Simulation summary

[MACE-MPA-0 (machine-learned potential)] ordered NaBr0.75Cl0.25 (Pm-3m, no. 221), +2% (001) biaxial strain: strain energy = 2.703 meV per atom, average in-plane stress (tensile positive) = 0.765 GPa
[PET-OMat-S (machine-learned potential)] 2H-CuScO2 (P63/mmc), -3% biaxial strain in the (0001) plane, other dimensions held: strain energy = 21.10 meV per atom, average in-plane stress (tensile positive) = -9.210 GPa
[Tersoff (force field)] beta-quartz SiO2, -3% (0001) biaxial strain: strain energy = 8.250 meV per atom, average in-plane stress (tensile positive) = -3.043 GPa
[GFN1-xTB (tight binding)] CoNiSi4 (P4/mmm, no. 123), uniaxial strain ∥ [100]: -1.6%: strain energy = 0.587 meV per atom, stress along the uniaxial loading direction (positive for tension) = -1.286 GPa
[SevenNet-l3i5 (machine-learned potential)] orthorhombic perovskite BaTiO3, +2.4% biaxial strain in (100), no Poisson relaxation: strain energy = 7.618 meV per atom, average in-plane stress (tensile positive) = 3.476 GPa
[GFN1-xTB (tight binding)] AlB3N2P2, 2D slab, strained -3% along both in-plane axes: strain energy = 21.66 meV per atom, average in-plane stress σ2D (+ tensile, − compressive) = -5.981 N/m
[GFN1-xTB (tight binding)] ordered In0.5Ga1.5O3 (R3, no. 146), +3% (0001) biaxial strain: strain energy = 15.42 meV per atom, average in-plane stress (tensile positive) = 7.147 GPa
[HSE06] AlBN2 (P3m1), -3.6% biaxial strain in the (0001) plane (remark: doubtful: it includes the strain energy of another functional's geometry): strain energy = 22.92 meV per atom
[rev-vdW-DF2] Mo2Sn3S10 (C2/m, no. 12), uniaxial strain ∥ [010]: +2.4%: strain energy = 4.070 meV per atom, stress along the uniaxial loading direction (positive for tension) = 2.642 GPa
[PET-OMAD-S (machine-learned potential)] Ge2Sb2Te5 (Cm, no. 8), +3.6% biaxial strain in (100), no Poisson relaxation: strain energy = 21.27 meV per atom, average in-plane stress (tensile positive) = 2.822 GPa
[PET-OMAD-S (machine-learned potential)] MoRh (R-3m, no. 166), +2% (0001) biaxial strain: strain energy = 16.66 meV per atom, average in-plane stress (tensile positive) = 9.100 GPa
[PET-OMAD-S+D3(BJ) (machine-learned potential)] ordered W0.5Mo0.5S2 (P-6m2, no. 187), -1.5% (0001) biaxial strain: strain energy = 7.358 meV per atom, average in-plane stress (tensile positive) = -4.975 GPa
[SevenNet-l3i5+D3(BJ) (machine-learned potential)] ordered Mo0.25W0.75S2 (R3m, no. 160), -2.25% (0001) biaxial strain: strain energy = 16.47 meV per atom, average in-plane stress (tensile positive) = -7.110 GPa
[r2SCAN] SrCaC2O6 (Pmc21), +1.5% biaxial strain in the (001) plane: strain energy = 1.587 meV per atom, average in-plane stress (tensile positive) = 1.566 GPa
[SevenNet-l3i5 (machine-learned potential)] AlMoCo6 (P-6m2, no. 187), -0.8% (11-20) biaxial strain: strain energy = 1.222 meV per atom, average in-plane stress (tensile positive) = -2.125 GPa
[r2SCAN] ordered Ca0.5Sr0.5TiO3 (Pmm2, no. 25), -1.5% (001) biaxial strain: strain energy = 5.030 meV per atom, average in-plane stress (tensile positive) = -4.304 GPa
[PBEsol] wurtzite GaN (P63mc, no. 186), +3% (11-20) biaxial strain: strain energy = 22.52 meV per atom
[CHGNet 0.3.0 (machine-learned potential)] HfSnSe4, 2D slab, strained -0.5% along both in-plane axes: strain energy = 0.140 meV per atom, average in-plane stress σ2D (+ tensile, − compressive) = -0.115 N/m
[SevenNet-0 (machine-learned potential)] FeNiB2 (Pmn21, no. 31), -1% (001) biaxial strain: strain energy = 1.470 meV per atom, average in-plane stress (tensile positive) = -2.999 GPa
[r2SCAN] BaZnF4 (Cmc21), +1% uniaxial strain along [100], other dimensions held: strain energy = 0.615 meV per atom, stress along the uniaxial loading direction (positive for tension) = 1.323 GPa
[SevenNet-l3i5 (machine-learned potential)] Zr3Ge3N8 (C2, no. 5), +0.5% (100) biaxial strain: strain energy = 0.336 meV per atom, average in-plane stress (tensile positive) = 0.827 GPa
[MACE-MPA-0 (machine-learned potential)] Cu2CdSnO4 (P312, no. 149), +3% biaxial strain in (10-10), no Poisson relaxation: strain energy = 20.80 meV per atom, average in-plane stress (tensile positive) = 7.120 GPa
[PBE] MoSn2 (P6222), -0.8% biaxial strain in the (0001) plane: strain energy = 1.868 meV per atom, average in-plane stress (tensile positive) = -1.904 GPa
[PET-OMAD-S (machine-learned potential)] Na2Zn2SiSe (P4mm, no. 99), +3% biaxial strain in (001), no Poisson relaxation: strain energy = 10.05 meV per atom, average in-plane stress (tensile positive) = 2.498 GPa